Simulation summary

Formula  Symmetry  Case  Theory  Remark  Surface energy γ [J m⁻²]
calcium titanium iridium germanide (CaTiIr$_{2}$Ge)  I-4m2, tetragonal  (100)-oriented surface, 6.0-Å-thick slab  HSE12s  doubtful: it includes the strain energy of another functional's geometry  1.44